{"formula": "AlMe2Cl adsorbed on amorphous SiO2 with 4.1 OH per nm²", "case": "not dissociated, surface concentration 0.69E14 cm-2", "xc": "RPA+rSE@PBEsol//r²SCAN+rVV10", "remark": "not checked against measurements; one small patch, and a learned potential made the glass; counts from the monomer, though the vapour can be largely dimers; the surface is metastable, as it has a lower form", "ΔE_ads (negative means binding) [eV]": -1.46}
{"formula": "gas-phase dissociation InMe2Br → InMe2 + Br", "xc": "CCSD(T)//ωB97X-D3(BJ)", "remark": "not checked against measurements", "BDE at 0 K [eV]": 3.80}